Calculated properties

non-crystalline Si3N4 with 4.3 surface NH2 and 4.3 surface NH per square nanometer, bis(N,N'-diisopropylacetamidinato)cobalt adsorbed, A = 2.33 nm², P = 10 Pa
functional: transition-state theory on optB88-vdW//r2SCAN+rVV10
remark: not checked against measurements; one patch of a glass that a learned potential made; the slab has a lower form
log10 θ_mol,eq (fractional, non-reactive) at 250 °C: -1.5

OH-terminated amorphous HfO2 (6.7 OH nm⁻²), tetrakis(dimethylamido)hafnium adsorbed on a full inhibitor layer of FC6H4NH2 (bound by FC6H4NH2 + OH* → C6H5NF* + H2O; 3.3 per nm²), less one molecule per cell,, A = 1.19 nm², P = 10 Pa
functional: transition-state theory on rev-vdW-DF2//r2SCAN+rVV10
remark: not checked against measurements; one patch of a glass that a learned potential made; with estimated vibrations
log10 θ_mol,eq (fractional, non-reactive) at 250 °C: -7.2

W (110), bare, H2 adsorbed on a full inhibitor layer of ethanethiol (bound by EtSH → C2H5S* + ½ H2; 6.1 per nm²), A = 1.48 nm², P = 10 Pa
functional: transition-state theory on rev-vdW-DF2//r2SCAN+rVV10
remark: r2SCAN+rVV10 missed its lab check on layers' densities and losses
log10 θ_mol,eq (fractional, non-reactive) at 250 °C: -6.2

Cu (111), bare, bis(cyclopentadienyl)dimethylhafnium adsorbed on a full inhibitor layer of 3-hexyne (bound by hexyne → C6H9* + ½ H2; 2.7 per nm²), less one molecule per cell,, A = 1.48 nm², P = 10 Pa
functional: transition-state theory on rev-vdW-DF2//r2SCAN+rVV10
remark: not checked against measurements; with estimated vibrations
log10 θ_mol,eq (fractional, non-reactive) at 250 °C: -6.5

Ru (0001), bare, tricarbonyl(trimethylenemethane)ruthenium adsorbed on a full inhibitor layer of imidazole (bound by imidazole → C3H3N2* + ½ H2; 4.4 per nm²), less one molecule per cell,, A = 1.57 nm², P = 10 Pa
functional: transition-state theory on optB88-vdW//r2SCAN+rVV10
remark: not checked against measurements; with estimated vibrations
log10 θ_mol,eq (fractional, non-reactive) at 250 °C: -6.0

clean TiN(100) surface, H2 adsorbed on a full inhibitor layer of (dimethylamino)dimethyl(octyl)silane (bound by SiMe2(nOct)(NMe2) → SiC12H28N* + ½ H2; 1.1 per nm²), A = 1.78 nm², P = 10 Pa
functional: transition-state theory on r2SCAN+rVV10
remark: this method missed its lab check on layers' densities and losses; the reference surface relaxed to a lower form
log10 θ_mol,eq (fractional, non-reactive) at 250 °C: -9.7

amorphous SiO2 with 4.1 OH per nm², Mo(CO)6 adsorbed on a full inhibitor layer of (dimethylamino)dimethyl(octyl)silane (bound by SiMe2(nOct)(NMe2) + H* → SiC10H23* + C2H7N; 2.8 per nm²), 1.45 nm² cell, gas at 10 Pa
functional: transition-state theory on rev-vdW-DF2//r2SCAN+rVV10
remark: not checked against measurements; one patch of a glass that a learned potential made; the slab has a lower form; with estimated vibrations
log10 θ_mol,eq (fractional, non-reactive) at 250 °C: -7.0

amorphous MoO3 with 4.1 OH per nm² (a model of molybdenum's native oxide), bis(ethylcyclopentadienyl)ruthenium adsorbed on a full inhibitor layer of acetic acid (bound by AcOH + OH* → C2H3O2* + H2O; 4.1 per nm²), less one molecule per cell,, 1.46 nm² cell, gas at 10 Pa
functional: transition-state theory on r2SCAN+rVV10
remark: not checked against measurements; a structure isn't fully relaxed; one patch of a glass that a learned potential made; the reference layer relaxed to a lower form; with estimated vibrations
log10 θ_mol,eq (fractional, non-reactive) at 250 °C: -7.9

Mo (110), bare, (tert-butylimido)tris(dimethylamido)tantalum adsorbed on a full inhibitor layer of (dimethylamino)trimethylsilane (bound by SiMe3(NMe2) → SiC5H14N* + ½ H2; 2.0 per nm²), A = 1.54 nm², P = 10 Pa
functional: transition-state theory on optB88-vdW//r2SCAN+rVV10
remark: not checked against measurements; with estimated vibrations
log10 θ_mol,eq (fractional, non-reactive) at 250 °C: -7.8

hydroxylated hexagonal La2O3(0001), with 10.0 OH per nm², tricarbonyl(trimethylenemethane)ruthenium adsorbed, 1.20 nm² cell, gas at 10 Pa
functional: transition-state theory on ωB97M-V//r2SCAN+rVV10
remark: not checked against measurements; includes a rearrangement of the surface; the slab has a lower form; the surface has many forms, and lower ones may exist
log10 θ_mol,eq (fractional, non-reactive) at 250 °C: -6.8

ZnO(0001) (wurtzite, hydroxylated, bridging OH 5.6/nm²), bis(ethylcyclopentadienyl)ruthenium adsorbed on a full inhibitor layer of aniline (bound by aniline + OH* → C6H6N* + H2O; 4.9 per nm²), less one molecule per cell,, A = 1.44 nm², P = 10 Pa
functional: transition-state theory on optB88-vdW//r2SCAN+rVV10
remark: not checked against measurements; the polar slab has an unscreened field; with estimated vibrations
log10 θ_mol,eq (fractional, non-reactive) at 250 °C: -6.6

hydroxylated (-111) surface of monoclinic ZrO2, with 4.5 bridging OH groups per nm², tricarbonyl(cycloheptatriene)molybdenum adsorbed, A = 1.33 nm², P = 10 Pa
functional: transition-state theory on rev-vdW-DF2//r2SCAN+rVV10
remark: not checked against measurements; a lower, reacted state exists; includes a rearrangement of the surface
log10 θ_mol,eq (fractional, non-reactive) at 250 °C: -7.2